DFT results

Task: estimate the WC result for CdS (P-6m2).
Answer: mean Fermi velocity 3.814 10⁵ m/s

Task: estimate the LDA result for AgCrSe2 (R-3m).
Answer: mean Fermi velocity 2.800 10⁵ m/s and largest spin moment on one atom 2.964 μB
In experiments on AgCrSe2 (R3m), the ordered moment is 2.7 μB (for Cr, neutron diffraction).

Task: estimate the GGA-PBE result for Ag (Fm-3m).
Answer: mean Fermi velocity 13.87 10⁵ m/s, shear modulus (Hill average) 27.48 GPa, Young's modulus (Hill average) 74.93 GPa, elastic constant C11 111.2 GPa, elastic constant C12 81.60 GPa and elastic constant C44 41.56 GPa
In experiments on Ag (Fm-3m), the shear modulus is 28 GPa (single crystal), the Young's modulus is 75 GPa (293 K), the C11 is 123 GPa, the C12 is 93.4 GPa (fcc, 298 K) and the C44 is 45.3 GPa (single crystal, 298 K).

Q: What does PBE+D3 give for Ga2NSb (P3m1) (remark: doubtful)?
A: The mean Fermi velocity is 5.017 10⁵ m/s.

Q: What does GGA-PBEsol give for Nb2AsP (Imm2) (-1% biaxial strain in the (100) plane) (remark: doubtful: the k-mesh, or the interpolation on it, may be too coarse)?
A: The mean Fermi velocity is 3.122 10⁵ m/s.

Task: estimate the GGA-PBE result for Ce2TeS (P4/mmm).
Answer: mean Fermi velocity 0.977 10⁵ m/s and largest spin moment on one atom 0.764 μB

Task: estimate the LDA result for MnCrGa2 (Fm-3m) (+2.25% shear strain between [110] and [001]).
Answer: mean Fermi velocity 3.206 10⁵ m/s, spin polarisation near the Fermi level -52.87 %, largest spin moment on one atom 1.997 μB, energy relative to the unstrained cell 1.800 meV/atom and shear stress 2.088 GPa

Q: What does r²SCAN give for HgAl3 (P-6m2) (remark: doubtful)?
A: The mean Fermi velocity is 11.40 10⁵ m/s.

Task: estimate the MS2 result for PbSnBi2 (P3m1) (+1.5% biaxial strain in the (0001) plane) (remark: doubtful).
Answer: mean Fermi velocity 5.609 10⁵ m/s

Q: What does rev-vdW-DF2 give for L11 NiCu (R-3m) (-0.8% uniaxial strain along [1-100])?
A: The mean Fermi velocity is 3.732 10⁵ m/s.

Task: estimate the rSCAN result for Pt2ZnAg (P4/mmm) (-3% biaxial strain in the (001) plane, other dimensions held) (remark: doubtful).
Answer: mean Fermi velocity 6.079 10⁵ m/s

Task: estimate the GGA-PBE result for AuAgHg2 (Fm-3m) (on the lattice of AuAgGa2) (remark: doubtful).
Answer: mean Fermi velocity 12.54 10⁵ m/s

Task: estimate the LDA result for In3Au (Fm-3m) (on the lattice of In3Ga) (remark: doubtful).
Answer: mean Fermi velocity 11.14 10⁵ m/s

Task: estimate the GGA-PBE result for EuGeN2 (P3m1).
Answer: mean Fermi velocity 0.914 10⁵ m/s and largest spin moment on one atom 6.369 μB

Q: What does GGA-PBE give for CuZr (Pm-3m) (+3% biaxial strain in the (111) plane)?
A: The mean Fermi velocity is 3.008 10⁵ m/s, the spin polarisation near the Fermi level is -12.12 %, the largest spin moment on one atom is 0.219 μB, the energy relative to the unstrained cell is 16.45 meV/atom and the mean in-plane stress, positive in tension is 5.129 GPa.

Q: What does r²SCAN give for Cr3Ge (Pm-3m) (-2.25% biaxial strain in the (111) plane)?
A: The mean Fermi velocity is 2.665 10⁵ m/s, the energy relative to the unstrained cell is 16.89 meV/atom and the mean in-plane stress, positive in tension is -9.861 GPa.